Computed values

Within spin-polarised G0W0@r2SCAN (with PBE+U's spin-orbit coupling added), Cs2KFeF6 [Fm-3m] is found to have a CBM spin splitting (G0W0+SOC, r²SCAN starting point) of 2.19 eV, an Eg (r²SCAN+G₀W₀+SOC) of 6.59 eV and an energy of the lowest unoccupied d level above the conduction band minimum (G0W0 on r2SCAN, with SOC) of 0.00 eV.